1. interstitial hydrogen in amorphous InGaZnO$_4$ quenched at 270 K/ps, realization no. 3 of the 168-atom cell, electron chemical potential at the CBM, atomic reference ½H$_2$: DD-PBE0 (remark: a learned potential made the glass; not checked against measurements; includes a lasting rearrangement of the glass) E$_{form}$ at the most stable site (OH beside 2 trapped e⁻, q = -1) -0.34 eV